Calculated properties

r²SCAN + SOC gives holes in Cu$_{2}$Ba$_{2}$TeSF$_{2}$ (space group P4mm, no. 99) a Seebeck coefficient at 600 K and a carrier concentration of 1e+18 cm⁻³ of 621 μV K⁻¹, a Seebeck coefficient at 600 K and a carrier concentration of 1e+19 cm⁻³ of 424 μV K⁻¹, a Seebeck coefficient at 600 K and a carrier concentration of 1e+20 cm⁻³ of 235 μV K⁻¹ and a Seebeck coefficient at 600 K and a carrier concentration of 1e+21 cm⁻³ of 99 μV K⁻¹. DFT (r2SCAN) gives MgCu$_{2}$SiSe$_{2}$S$_{2}$ (space group C2, no. 5) a mean LO phonon frequency ω$_{LO}$ of 41 meV.